Calculated properties

| Compound | Case | Functional | Remark | Vacuum level offset between the modified and unmodified surfaces (modified minus unmodified), referenced to the bulk-like region of the slab [eV] |
|---|---|---|---|---|
| Si(110), with one H on each top Si atom, after adsorbing 1.6 HCl per nm² | 1.25 nm² cell | RPBE//r2SCAN+rVV10 | a rebuilt layer, which a real surface needn't reach; r2SCAN+rVV10 missed its lab check on level shifts | 0.33 |